Simulation summary

[r2SCAN+rVV10] bare iridium(111), reaction aniline → NHPh* + H* (by N-H scission), 1.02 nm² surface unit cell: Bader charge of the reacting Ir atom at the transition state = 0.17 e, Bader charge of the reacting N atom at the transition state = -1.02 e, Bader charge of the reacting H atom at the transition state = 0.18 e